Computed values

Formula; Symmetry; Functional; Bulk modulus [GPa]
Ti4W8Au3; I4/mmm; r2SCAN; 227
KIrO4; I41/a; r2SCAN; 25
BaV2TeO8; P21/c; r2SCAN; 41
Y2MgRe3; P63/mmc; r2SCAN; 149